{"compound": "CuPdHf6", "space_group": "No. 139", "method": "r2SCAN", "volume-normalized absorption cross section of a small nanosphere in water (400–700 nm) [μm²/μm³]": 17, "volume-normalized absorption cross section of a small nanosphere in water (700–1350 nm) [μm²/μm³]": 4.0}